CH3 adsorbed on the α-quartz SiO2 (0001) surface (9.7 geminal silanols nm⁻²), molecular adsorbate, areal density 0.70 nm⁻² by r2SCAN+rVV10 => net Bader charge on the adsorbate 0.01 e, vacuum level shift on adsorption -0.02 eV, magnitude of the adsorbate's Hirshfeld spin moment 0.94 μB
Ru(EtCp)2 adsorbed on bare amorphous InGaZnO4, molecular adsorbate, areal density 0.86 nm⁻² by r2SCAN+rVV10 (remark: one small patch, and a learned potential made the glass; a bond of the surface opens) => net Bader charge on the adsorbate 0.37 e, vacuum level shift on adsorption -1.94 eV